Computed values

| formula | system | theory | remark | result |
|---|---|---|---|---|
| bare tungsten(110) | dicarbonyl(methylcyclopentadienyl)(nitrosyl)molybdenum adsorbed on a full inhibitor layer of bis(dimethylamino)dimethylsilane (bound by SiMe2(NMe2)2 → SiC4H12N* + C2H6N*; 1.3 per nm²), less one molecule per cell,, 1.48 nm² cell | transition-state theory on rev-vdW-DF2//r2SCAN+rVV10 | not checked against measurements; with estimated vibrations | molecular desorption activation energy from the local Arrhenius slope at 250 °C 4.21 eV; decadic logarithm of the molecular desorption rate constant in s⁻¹ at 150 °C -28.1; decadic logarithm of the molecular desorption rate constant in s⁻¹ at 250 °C -18.5; decadic logarithm of the molecular desorption rate constant in s⁻¹ at 350 °C -12.0 |
| amorphous SiO2 with 4.1 OH per nm² | Mo(CO)6 adsorbed on a full inhibitor layer of butylphosphonic acid (bound by BuPO3H2 + OH* → PC4H10O3* + H2O; 3.4 per nm²), less one molecule per cell,, 1.45 nm² cell | transition-state theory on r2SCAN+rVV10 | not checked against measurements; one patch of a glass that a learned potential made; the slab has a lower form; with estimated vibrations | molecular desorption activation energy from the local Arrhenius slope at 250 °C 0.75 eV; lg(A/s⁻¹) for desorption of the undissociated molecule, T = 250 °C 16.4; decadic logarithm of the molecular desorption rate constant in s⁻¹ at 150 °C 7.5; decadic logarithm of the molecular desorption rate constant in s⁻¹ at 250 °C 9.2; decadic logarithm of the molecular desorption rate constant in s⁻¹ at 350 °C 10.4 |
| bare ruthenium(0001) | butyltrihydroxysilane adsorbed, 1.01 nm² cell | transition-state theory on r2SCAN+rVV10 | - | molecular desorption activation energy from the local Arrhenius slope at 250 °C 1.63 eV; lg(A/s⁻¹) for desorption of the undissociated molecule, T = 250 °C 19.1; decadic logarithm of the molecular desorption rate constant in s⁻¹ at 150 °C -0.4; decadic logarithm of the molecular desorption rate constant in s⁻¹ at 250 °C 3.4; decadic logarithm of the molecular desorption rate constant in s⁻¹ at 350 °C 5.9; decadic logarithm of the molecular desorption rate constant in s⁻¹ at 450 °C 7.7 |
| bare copper(111) | tetrakis(tert-butoxo)hafnium adsorbed on a full inhibitor layer of ethanol (bound by EtOH → C2H5O* + ½ H2; 4.7 per nm²), 1.48 nm² cell | transition-state theory on r2SCAN+rVV10 | not checked against measurements; the inhibitors move aside, over an unknown barrier; with estimated vibrations | molecular desorption activation energy from the local Arrhenius slope at 250 °C 0.81 eV; lg(A/s⁻¹) for desorption of the undissociated molecule, T = 250 °C 20.8; decadic logarithm of the molecular desorption rate constant in s⁻¹ at 150 °C 11.1; decadic logarithm of the molecular desorption rate constant in s⁻¹ at 250 °C 13.0 |